First-principles data

When monoclinic YLi5S4 (#12) (temperature: 300) is calculated with r²SCAN+rVV10, the phonon thermal conductivity κ_ph in the direction where it is highest, from the Boltzmann equation with r2SCAN at 300 K is 2.38 W m⁻¹ K⁻¹, the Tr(κ_L)/3 of the isotopically pure material at 300 K (BTE, r2SCAN functional) is 2.07 W m⁻¹ K⁻¹, the four-phonon (4ph) share of scattering among the phonons responsible for heat transport at 300 K from the Peierls–Boltzmann equation in r2SCAN is 18.8 %, the thermal-conductivity-weighted median phonon mean free path at 300 K from r2SCAN BTE calculations is 15.5 nm, the κ_ph,a (300 K, r2SCAN BTE) is 1.83 W m⁻¹ K⁻¹ and the κ_ph(300 K) parallel to b from the Peierls–Boltzmann equation at the r²SCAN level is 2.38 W m⁻¹ K⁻¹. When ferroelectric perovskite TiCdO3 (#33) is calculated with DFT-r2SCAN, the phonon thermal conductivity κ_ph in the direction where it is highest, from the Boltzmann equation with r2SCAN at 300 K is 3.67 W m⁻¹ K⁻¹. When CuGaSnS4 (I-4) is calculated with r²SCAN+rVV10, the phonon thermal conductivity κ_ph in the direction where it is highest, from the Boltzmann equation with r2SCAN at 300 K is 11.48 W m⁻¹ K⁻¹. We ran DFT-r2SCAN on monoclinic Al3GaN4 (#6) and found that its phonon thermal conductivity κ_ph in the direction where it is highest, from the Boltzmann equation with r2SCAN at 300 K is 174.52 W m⁻¹ K⁻¹. When NaSb3O4Cl2 (Amm2) is calculated with r²SCAN+rVV10, the phonon thermal conductivity κ_ph in the direction where it is highest, from the Boltzmann equation with r2SCAN at 300 K is 4.12 W m⁻¹ K⁻¹. We ran DFT-r2SCAN on hexagonal CuCaAs (#194) and found that its phonon thermal conductivity κ_ph in the direction where it is highest, from the Boltzmann equation with r2SCAN at 300 K is 6.53 W m⁻¹ K⁻¹. When kesterite ZnCu2SiTe4 (temperature: 300) is calculated with DFT-r2SCAN, the phonon thermal conductivity κ_ph in the direction where it is highest, from the Boltzmann equation with r2SCAN at 300 K is 7.87 W m⁻¹ K⁻¹, the Tr(κ_L)/3 of the isotopically pure material at 300 K (BTE, r2SCAN functional) is 8.00 W m⁻¹ K⁻¹, the four-phonon (4ph) share of scattering among the phonons responsible for heat transport at 300 K from the Peierls–Boltzmann equation in r2SCAN is 13.4 %, the thermal-conductivity-weighted median phonon mean free path at 300 K from r2SCAN BTE calculations is 128.6 nm, the κ_ph,a (300 K, r2SCAN BTE) is 7.87 W m⁻¹ K⁻¹ and the κ_ph(300 K) parallel to b from the Peierls–Boltzmann equation at the r²SCAN level is 7.87 W m⁻¹ K⁻¹. When orthorhombic Ga2SiO5 (#58) (temperature: 300) is calculated with DFT-r2SCAN, the phonon thermal conductivity κ_ph in the direction where it is highest, from the Boltzmann equation with r2SCAN at 300 K is 6.19 W m⁻¹ K⁻¹, the Tr(κ_L)/3 of the isotopically pure material at 300 K (BTE, r2SCAN functional) is 5.42 W m⁻¹ K⁻¹, the four-phonon (4ph) share of scattering among the phonons responsible for heat transport at 300 K from the Peierls–Boltzmann equation in r2SCAN is 11.5 %, the thermal-conductivity-weighted median phonon mean free path at 300 K from r2SCAN BTE calculations is 45.6 nm, the κ_ph,a (300 K, r2SCAN BTE) is 3.94 W m⁻¹ K⁻¹ and the κ_ph(300 K) parallel to b from the Peierls–Boltzmann equation at the r²SCAN level is 6.19 W m⁻¹ K⁻¹. When trirutile Ta2ZnO6 is calculated with DFT-r2SCAN, the phonon thermal conductivity κ_ph in the direction where it is highest, from the Boltzmann equation with r2SCAN at 300 K is 4.72 W m⁻¹ K⁻¹. We ran DFT-r2SCAN on orthorhombic GaLi3Cs2O4 (#72) and found that its phonon thermal conductivity κ_ph in the direction where it is highest, from the Boltzmann equation with r2SCAN at 300 K is 4.46 W m⁻¹ K⁻¹. When rhombohedral ErKTe2 (#166) is calculated with DFT-r2SCAN, the phonon thermal conductivity κ_ph in the direction where it is highest, from the Boltzmann equation with r2SCAN at 300 K is 3.29 W m⁻¹ K⁻¹. We ran DFT-r2SCAN on diopside (CaMgSi2O6) (C2/c) and found that its phonon thermal conductivity κ_ph in the direction where it is highest, from the Boltzmann equation with r2SCAN at 300 K is 10.47 W m⁻¹ K⁻¹. When cubic SnRhTa (#216) is calculated with DFT-r2SCAN, the phonon thermal conductivity κ_ph in the direction where it is highest, from the Boltzmann equation with r2SCAN at 300 K is 19.14 W m⁻¹ K⁻¹. We ran r²SCAN+rVV10 on Bi2CdO2Se2 (P-4m2) (temperature: 300) and found that its phonon thermal conductivity κ_ph in the direction where it is highest, from the Boltzmann equation with r2SCAN at 300 K is 2.24 W m⁻¹ K⁻¹, its Tr(κ_L)/3 of the isotopically pure material at 300 K (BTE, r2SCAN functional) is 1.71 W m⁻¹ K⁻¹, its four-phonon (4ph) share of scattering among the phonons responsible for heat transport at 300 K from the Peierls–Boltzmann equation in r2SCAN is 13.5 %, its thermal-conductivity-weighted median phonon mean free path at 300 K from r2SCAN BTE calculations is 5.3 nm, its κ_ph,a (300 K, r2SCAN BTE) is 2.24 W m⁻¹ K⁻¹ and its κ_ph(300 K) parallel to b from the Peierls–Boltzmann equation at the r²SCAN level is 2.24 W m⁻¹ K⁻¹. When monoclinic AlGa3N4 (#6) is calculated with DFT-r2SCAN, the phonon thermal conductivity κ_ph in the direction where it is highest, from the Boltzmann equation with r2SCAN at 300 K is 164.62 W m⁻¹ K⁻¹. When orthorhombic VMg2N3 (#36) is calculated with r²SCAN+rVV10, the phonon thermal conductivity κ_ph in the direction where it is highest, from the Boltzmann equation with r2SCAN at 300 K is 38.06 W m⁻¹ K⁻¹.